Simulation summary

We ran r²SCAN+rVV10 on a single adatom of Mo on Cu(100) with one quarter of its top-layer sites taken by In (remark: not checked against measurements; the adatom is metastable, as it's lower once it enters or rearranges the surface; the adatom is partly embedded, or the surface buckles under it; functionals disagree on its spin; the added element's arrangement is assumed) and found that its lowest hopping diffusion barrier is 0.369 eV and its adatom–substrate atom exchange barrier is 0.466 eV.

We ran r²SCAN+rVV10 on a single adatom of Cu on W(110) with one quarter of its top-layer sites taken by Mo (remark: not checked against measurements; the added element's arrangement is assumed) and found that its lowest hopping diffusion barrier is 0.396 eV.

We ran RPBE on a single titanium atom on the (0001) face of ruthenium (remark: the same calculation in r2SCAN+rVV10 missed its lab check on barriers) and found that its lowest hopping diffusion barrier is 0.358 eV.

When a single adatom of Ru on Ta(110) with one quarter of its top-layer sites taken by Si is calculated with RPBE (remark: not checked against measurements; a lower route may have been missed; the added element's arrangement is assumed), the lowest hopping diffusion barrier is 1.254 eV.